First-principles data

According to r²SCAN+rVV10, C14H13BrF4N2O in P-1 has an effective mass m_n* for electrons 7° away from the a axis of 4.0 m0, an electron mass 11° off the ab-plane normal of 13 m0 and a conduction-band effective mass at 10° to the b direction of 32 m0.

At the r²SCAN+rVV10 level, C15H14ClN in Cc shows a [101]-direction electron mass of 15 m0 and an electron effective mass along b of 30 m0.

According to r²SCAN+rVV10, C13H19ClO4 in P21 has an electron effective mass along b of 2.2 m0 and an electron effective mass along a of 4.9 m0.

According to r²SCAN+rVV10, bismuth diselenide in C2/m has an electron effective mass along b of 0.17 m0, an effective mass m_n* for electrons 2° away from the a axis of 0.21 m0 and an electron mass 2° off the ab-plane normal of 0.32 m0.

At the r²SCAN+rVV10 level, C4H10N2O2 in Pnma shows an electron effective mass along a of 1.9 m0, an electron effective mass along b of 3.0 m0 and an effective electron mass in the c direction of 3.2 m0.

At the r²SCAN+rVV10 level, H3NaS in Pmc21 shows an electron effective mass along a of 0.40 m0, an effective electron mass in the c direction of 0.50 m0 and an electron effective mass along b of 44 m0.

According to r²SCAN, BaO6Pa2 in P-3m1 has an electron effective mass in the ab plane of 8.8 m0 and an effective electron mass in the c direction of 19 m0.

According to r²SCAN+rVV10, C10H12N8O4 in C2/c has an electron effective mass along b of 4.2 m0.

According to r²SCAN+rVV10, Rb2TiSeS2 in Cmcm has an effective electron mass in the c direction of 0.37 m0, an electron effective mass along a of 15 m0 and an electron effective mass along b of 20 m0.

At the r²SCAN+rVV10 level, C3H7CdCl2NO2 in Pna21 shows an effective electron mass in the c direction of 0.72 m0, an electron effective mass along a of 0.96 m0 and an electron effective mass along b of 0.99 m0.

At the r²SCAN+rVV10 level, ClI2Rh in C2/m shows an electron effective mass along an axis tilted 3 degrees from [101] of 0.73 m0, an electron effective mass along b of 1.1 m0 and an electron effective mass along an axis tilted 2 degrees from [10−1] of 3.8 m0.

According to r²SCAN+rVV10, C2Hg2I4S3 in P21/c has a m_e* at 20° from the (100) plane normal of 1.2 m0, an electron effective mass along b of 2.7 m0 and an electron effective mass at 20° from the c axis of 6.2 m0.